{"formula": "CoZr6Br15", "sg": "Im-3m", "xc": "r2SCAN+rVV10", "average volume per atom [Å^3/atom]": 27.6}
{"formula": "CsMn2O4", "sg": "Pmmn", "xc": "r2SCAN+U", "net spin moment [Bohr magnetons per atom]": 1.00}
{"formula": "Bi6WO12", "sg": "R-3", "xc": "GW (G0W0 from r2SCAN)", "calculated E_gap [eV]": 3.58}
{"formula": "Ca2Cu3Si2", "sg": "C2/m", "xc": "r2SCAN meta-GGA", "400–700 nm absorption cross section per volume of a sphere in water in the small-particle limit [μm²/μm³]": 20, "700–1350 nm absorption cross section per volume of a sphere in water in the small-particle limit [μm²/μm³]": 6.5}
{"formula": "ordered Ba0.8Sr0.2Ag", "sg": "P4/mmm", "xc": "r2SCAN meta-GGA", "d_NN(Sr–Ag) [angstrom]": 3.37, "d_NN(Ba–Ag) [angstrom]": 3.52}
{"formula": "LiEu2", "sg": "I4/mmm", "xc": "r2SCAN meta-GGA", "color coordinate L*": 80, "colour parameter a*": 0.00, "CIELAB b*": 1, "chroma (C*_ab)": 1}
{"formula": "YMoB4", "sg": "Pbam", "xc": "r2SCAN meta-GGA", "NN B–B separation [angstrom]": 1.76, "d_NN(Mo–B) [angstrom]": 2.36, "d_NN(Y–B) [angstrom]": 2.67}
{"formula": "LaAg12", "sg": "I4/mmm", "xc": "r2SCAN meta-GGA", "modulus of elasticity in shear [GPa]": 25.9, "elastic modulus [GPa]": 71.1, "Poisson's ratio σ": 0.37, "crystallographic density D_x [g/cm^3]": 9.53, "bulk modulus of elasticity [GPa]": 91.3, "universal anisotropy index (5G_V/G_R + K_V/K_R − 6)": 0.74}